compound  symmetry  case  functional  remark  result
amorphous In-Zn-O with In:Zn = 5:1  -  O atom (neighbours Zn at 1.98 Å (which has 4 O), In at 2.22 Å (5 O), In at 2.27 Å (6 O), In at 2.29 Å (5 O); 2.83 Å from the defect) at interstitial H (charge -1; as H on metal; nearest metals In at 1.7 Å, In at 2.5 Å, In at 3.1 Å, In at 3.3 Å and In at 3.4 Å)  r²SCAN  not checked against measurements; a learned potential made the glass; usually not the lowest form at this charge; includes a lasting rearrangement of the glass; without the cell's charged background, about 0.2 eV higher per unit of positive charge; with the core hole its sign may differ  O 1s binding energy shift in the initial-state approximation, relative to the O mean in the pristine film 0.08 eV; initial-state chemical shift of the O 1s XPS binding energy from the same atom's defect-free value 0.80 eV
amorphous In-Zn-O with In:Zn = 1:3  -  O atom (bonded to 4 Zn; 2.99 Å from the defect) at interstitial H (charge -1; as H on metal; nearest metals Zn at 1.6 Å, In at 1.9 Å, Zn at 2.7 Å, Zn at 3.0 Å and Zn at 3.1 Å)  HSE06 on r2SCAN geometries  such values missed their lab check; a learned potential made the glass; usually not the lowest form at this charge; the sign means little, as η is near 1  ¹⁷O C_Q -2.26 MHz
the gas-phase abstraction Ti(CH3)Cl3 + CH3 → Ti(CH2)Cl3 + CH4  -  -  PBE0-D3(BJ)//ωB97X-D3(BJ)  the same calculation in ωB97M-V missed its lab check on transition metals' reaction enthalpies  ΔH_rxn at 298 K -23.3 kJ mol⁻¹
amorphous tin zinc oxide (Sn:Zn = 1:1 in atomic ratio) with interstitial hydrogen  -  charge -1, as a hydroxyl whose O is bonded to Zn at 1.90 Å, Sn at 2.19 Å, with the next O 1.8 Å from H  r²SCAN  a learned potential made the glass; this method's wavenumbers just missed their lab check  calculated harmonic O-H stretch frequency 3465 cm-1; O-H bond length 0.976 angstrom; Bader charge on H 0.60 e
α-cristobalite SiO2(101) surface with 2.4 OSi(CH3)3 and 2.4 OH groups per nm²  -  surface Si atom (bonded to O and 2 C, and to S of the adsorbate; 1.4 Å below the adsorbate-free surface's top heavy atom) beside reacted atomic S (turned into CH3S (with CH3 from the slab, on Si)), coverage 0.61 per nm²  r2SCAN on r2SCAN+rVV10 geometries  one of several forms of this termination; other products may be lower  net Bader charge of the silicon atom in the ground state 2.85 e; net Bader charge of the core-ionized silicon atom, core-hole charge included 1.99 e
amorphous In-Zn oxide (In:Zn = 1:2)  -  Zn atom (bonded to 4 O at 1.93 to 2.09 Å) (the lower in coupling of 2 such), defect-free, quenched sample 4  r2SCAN with semicore states  such values missed their lab check; a learned potential made the glass; the sign means little, as η is near 1  ⁶⁷Zn quadrupolar coupling constant C_Q -22.8 MHz
an N dangling bond (backed by two Si) with added H near the interface of Si3N4 on Si(001)  -  3.3 Å into the amorphous Si3N4 from interface 2  r²SCAN  one site in one model; a lower structure may be missing; not checked against measurements  passivation reaction energy ΔE_r (products minus reactants, H2 molecules as the atom reservoir, E_F at mid-gap of Si) -1.50 eV
clean Ir(111)  -  band of the Ir-C stretch of CH2 bonded to C and Ir (2 modes per cell) at the reacting site after the step ZnEt* → Zn* + Et* (earlier: ZnEt2 dissociates at its bond to Et), 1.0 nm² cell  r2SCAN+rVV10  such values missed their lab check in r2SCAN+rVV10; noisy force constants; the product may have lower forms  intensity-weighted band centre (harmonic) 478 cm-1; harmonic band position after H → D exchange 432 cm-1
reaction of Ta(CH3O)2I3 with CH3OH to form Ta(CH3O)3I2 and HI in the gas phase  -  -  transition-state theory with Eckart tunneling on PW6B95-D3(BJ)//ωB97X-D3(BJ)  the same calculation in ωB97M-V missed its lab check on rates; overstated, as the saddle lies below the reactants  log10 of the high-pressure-limit rate constant (cm³ molecule⁻¹ s⁻¹) at 100 °C -16.0; log10 of the high-pressure-limit rate constant (cm³ molecule⁻¹ s⁻¹) at 200 °C -15.7; log10 of the high-pressure-limit rate constant (cm³ molecule⁻¹ s⁻¹) at 300 °C -15.5; log10 of the high-pressure-limit rate constant (cm³ molecule⁻¹ s⁻¹) at 400 °C -15.4
clean GaAs (110) facet  -  reaction Ga(CH3)3(g) → Ga(CH3)2* + CH3* (dissociative adsorption; Ga(CH3)2 goes to the As atom and CH3 to the In atom) at two bonded surface atoms (bare In and bare As), 1.35 nm² cell  ωB97M-V//r2SCAN+rVV10  not checked against measurements; the adsorbed state is at another site  adsorption energy before reaction, E(adsorbed) − E(separated) -0.96 eV
NH4⁺-assisted cleavage by F⁻ of the Si–O bond in a Si(OSiH3)2(OH)-OH cluster representing SiO2 in water  -  3 further explicit waters, etchant at 1 mol/L, its parts already together, associative path  r2SCAN-D4/SMD//B3LYP-D4  this method missed its lab check  largest free energy barrier at 25 °C measured from the reactants or any preceding minimum 54.8 kJ mol⁻¹; log₁₀(k_TST/s⁻¹) per bond (25 °C, [preassociated etchant] = 1 M) 3.2
gaseous Mo(acac)2  -  name: bis(acetylacetonato)molybdenum  G0W0@ωB97X-D3(BJ)//ωB97X-D3(BJ)  not checked against measurements  electron binding energy of occupied level 25, numbered downward from the highest with degenerate levels taken together 17.1 eV; electron binding energy of occupied level 26, numbered downward from the highest with degenerate levels taken together 17.8 eV; electron binding energy of occupied level 27, numbered downward from the highest with degenerate levels taken together 19.2 eV; electron binding energy of occupied level 28, numbered downward from the highest with degenerate levels taken together 22.5 eV; electron binding energy of occupied level 29, numbered downward from the highest with degenerate levels taken together 23.8 eV; electron binding energy of occupied level 30, numbered downward from the highest with degenerate levels taken together 24.5 eV
AuAl2  Fm-3m  free-standing 1.49 nm thick (110) film, 7 atomic layers  PBEsol on rescaled r2SCAN geometries  -  density of states at the Fermi level 0.354 states/(eV atom)
one Cl atom on a free-standing hexagonal BN monolayer with one N atom and its three nearest neighbours removed and the 6 atoms at the pore edge replaced by O  -  where it lands  rev-vdW-DF2 on r2SCAN+rVV10 geometries  -  total spin magnetic moment 1 Bohr magnetons
Ag in place of one Sc atom 4.8 Å below the Sc-terminated ScSi(010) surface  -  axes c < a < b  r2SCAN+rVV10 on rescaled rev-vdW-DF2 geometries  the same calculation in rev-vdW-DF2 missed its lab check on pure metals  ΔE_sub (Ag from Ag(s), Sc to Sc(s)) 2.76 eV
TiB2  P6/mmm  dissolved Fe, rich limits set by the pure elements or spontaneous vacancies, ignoring other compounds  r²SCAN  not checked against measurements; may not be converged with the cell's size; this route is in doubt  Q_int (equilibrium, Ti-rich, from the most stable site) 4.73 eV; Q_int (equilibrium, B-rich, from the most stable site) 7.96 eV
gaseous InBr3(C2H4)  -  name: tribromo(ethylene)indium  ωB97M-V//ωB97X-D3(BJ)  not checked against measurements  adiabatic electron affinity (anion is a weakly bound complex of fragments) 2.03 eV; anion vertical detachment energy (anion consists of loosely bound fragments) 3.42 eV
[Ga(H2O)6]³⁺(aq) + C6H8N3O2⁻(aq) ⇌ [Ga(C6H8N3O2)(H2O)3]²⁺(aq) + 3 H2O  -  ligand, in any protonation state: L-histidinate  ωB97M-V/SMD//B3LYP-D4 with 12 explicit outer waters  this method missed its lab check; the method's mean absolute error on like measurements is 2.5 log units  log10 of the association constant at 25 °C 13.7; standard Gibbs energy of reaction (Δ_rG°) at 25 °C -78.1 kJ mol⁻¹
Si2N2O  Cmc21  F_O-P_Si pair, charge +1, spin 1/2, about C1 symmetry, nucleus: Si with 1 O at 1.61 Å and 3 N at 1.71 to 1.76 Å, 3.07 Å from the atom with the most spin  r2SCAN on HSE06 geometries  -  net spin within the atom's Voronoi cell 0.008 electrons
boron interstitial in amorphous Ru37Ta37N26  -  relaxed from the largest voids, mean over sites  RPBE on r2SCAN geometries  the same calculation in r2SCAN missed its lab check; a learned potential made the glass; some hops end in hardly any well; single hops understate the barrier to diffusion  single-hop diffusion barrier, easiest hop 1.17 eV; saddle-point energy of the lowest-barrier hop relative to bulk B 1.35 eV
MoBr4* → MoBr3* + Br* step on Si-terminated t-MoSi2(112) at a CH3 precoverage of 6.5 nm⁻²  -  1.24 nm² cell  RPBE//rev-vdW-DF2  the surface itself rearranges; the layer rearranges into a higher form than its reference, and a lower one may exist; an adsorbed state may be short-lived; the layer has a lower arrangement that the search missed; may include a further rebuilding of the surface; the reactant is unbound in this method, so this means little  energy barrier for the surface reaction from the adsorbed initial state 3.13 eV
amorphous InGaZnO_x (In/Ga/Zn molar ratio 2/2/1)  -  hydroxyl's O at interstitial H (charge +1)  r2SCAN with a full core hole  such values missed their lab check; a learned potential made the glass; some sites include a lasting rearrangement of the glass  33-site mean of the normalised first moment M_1/M_0 of the O K-edge XAS (528–548 eV integration window, 1 eV broadening, calibrated against the measured ZnO peak) 539.44 eV; centroid energy E_c of the O K-edge X-ray absorption spectrum (integration window 528–548 eV, 1 eV broadening, measured ZnO peak as energy calibrant, smallest value for 33 sites) 538.98 eV; highest O K-edge XAS centroid among 33 sites (528–548 eV window, 1 eV broadening, aligned to the experimental peak of ZnO) 540.16 eV; 1σ spread of the O K-edge absorption centroid over 33 sites 0.26 eV; normalized first moment of the O K-edge absorption spectrum over 528–548 eV (1 eV broadening, calibrated to the measured ZnO peak, 3-site average for O bound to 2 Ga) 539.72 eV
GaSb-I  -  V_Ga-V_Sb pair, charge -2  r²SCAN  such values missed their lab check, which had only other elements; one k-point can split like atoms by about 0.3 eV  initial-state chemical shift of the Ga 2p binding energy with respect to the defect-free host, averaged over 2 atoms located 2.9 Å from the center of the defect 0.04 eV; initial-state chemical shift of the Sb 3d binding energy with respect to the defect-free host, averaged over 3 atoms located 3.0 Å from the center of the defect -0.92 eV; Ga 2p E_B(defective) − E_B(pristine) in the initial-state picture for an atom 3.8 Å from the defect centre 0.38 eV; initial-state chemical shift of the Sb 3d binding energy with respect to the defect-free host, averaged over 2 atoms located 4.2 Å from the center of the defect -0.33 eV; initial-state chemical shift of the Ga 2p binding energy with respect to the defect-free host, averaged over 4 atoms located 4.4 Å from the center of the defect -0.55 eV; initial-state chemical shift of the Ga 2p binding energy with respect to the defect-free host, averaged over 2 atoms located 4.5 Å from the center of the defect -0.45 eV
cubic Y2O3  Ia-3  point defect Ni_Y, charge 0, spin 1/2, on the Y site with 6 O at a mean 2.28 Å, about Ci symmetry, nucleus: Y with 6 O at 2.20 to 2.35 Å, 4.0 Å from the atom with the most spin, mean of 2 alike  r2SCAN on HSE06 geometries  hardly checked against measurements for such a metal; the isotropic part lacks core polarization  ⁸⁹Y isotropic hyperfine coupling constant -1.26 MHz; axial component b of the ⁸⁹Y hyperfine tensor (where A∥ = a + 2b) -0.37 MHz